{"compound": "amorphous oxide of In and Ga in the atomic ratio 1:2", "system": "O atom (bonded to 2 In and 1 Ga; 2.94 Å from the defect) at interstitial H (charge -1; as H on metal; nearest metals Ga at 1.7 Å, In at 2.1 Å, Ga at 2.5 Å, Ga at 3.1 Å and Ga at 3.4 Å)", "method": "HSE06 on r2SCAN geometries", "remark": "such values missed their lab check; a learned potential made the glass; usually not the lowest form at this charge", "¹⁷O quadrupole coupling C_Q (eQV_zz/h) [MHz]": 4.23}